DFT results

| formula | space group | case | method | remark | highest-frequency Γ mode without LO–TO splitting [1/cm] |
|---|---|---|---|---|---|
| NiSi3P4 | I-42m | at 6 GPa | r2SCAN | without LO-TO splitting | 536 |
| Cd3HgSTe3 | Pmm2 | - | Stillinger-Weber (force field) | without LO-TO splitting | 332 |
| AlCuSe4Si | I-4 | - | PET-OMat-S (machine-learned potential) | without LO-TO splitting | 401 |
| rocksalt NTa | - | - | PBE | without LO-TO splitting | 389 |